Computed values

We ran r²SCAN+rVV10 on the etch step Cl2(g) → Cl (on a further Ge) + Cl (on the site's own Ge), with the surface's Ge-F and Ge-Ge parted, and Ge-F formed (the first reaction of Cl2 near the Ge-Ge back bond of (*Ge)GeF3; once the site has reacted with 2 F2) on Ge(110), with one F on each top Ge atom (1.36 nm² cell) and found that its Cl-Cl distance at the transition state (a bond that the reaction breaks) is 2.27 Å and its lower bound on the transition state's imaginary frequency is 282 cm-1.

When the etch step Cl2(g) → Cl (on 1 Al) + Cl (on 1 O), with the surface's Al-O formed (Cl2 breaking its Cl-Cl bond) on bare amorphous Al2O3 (1.11 nm² cell) is calculated with r²SCAN+rVV10 (remark: one patch of a glass that a learned potential made), the Cl-Cl distance at the transition state (a bond that the reaction breaks) is 2.86 Å.